DFT-r2SCAN predicts that NbCoCu intermetallic (space group No. 74) (uniaxial strain ∥ [001]: -1.2%) has a volume per atom of 13.3 Å³ per atom. Tersoff (force field) predicts that ordered Si0.5Ge0.5 (space group No. 166) (+0.75% (0001) biaxial strain) has a volume per atom of 21.5 Å³ per atom. GFN1-xTB (tight binding) predicts that ordered Ge0.2Si0.8 (space group No. 8) (+0.5% (100) biaxial strain) has a volume per atom of 22.6 Å³ per atom. SevenNet-0 (machine-learned potential) predicts that ScInAl2O6 (space group R3) (-2% biaxial strain in the (10-10) plane) has a volume per atom of 10.1 Å³ per atom. DFT (LDA) predicts that SnGe3TeSe3 (space group No. 6) (+1.6% (001) biaxial strain) has a volume per atom of 24.5 Å³ per atom. DFT (LDA) predicts that Fe3CoPtNi intermetallic (space group No. 99) has a volume per atom of 11.5 Å³ per atom. DFT-PBEsol predicts that HfZrO4 (space group P-4m2) (+0.8% biaxial strain in the (001) plane) has a volume per atom of 11.1 Å³ per atom. CHGNet 0.3.0 (machine-learned potential) gives NaTiNBr (space group No. 160) (+2% (11-20) biaxial strain) a volume per atom of 16.8 Å³ per atom. PBE+U gives DyGd2Pt (space group Pnma) a volume per atom of 28.5 Å³ per atom. MACE-MPA-0+D3(BJ) (machine-learned potential) predicts that 1T-SnSSe (pressurized to 4 GPa) has a volume per atom of 21.6 Å³ per atom. PBE+D3(BJ) predicts that chalcopyrite ZnSnP2 (uniaxial strain ∥ [001]: -1.5%) has a volume per atom of 22.7 Å³ per atom. DFT-PBEsol predicts that Pt2NiCuAl5 intermetallic (space group No. 156) (uniaxial strain ∥ [0001]: -1.5%) has a volume per atom of 16.2 Å³ per atom.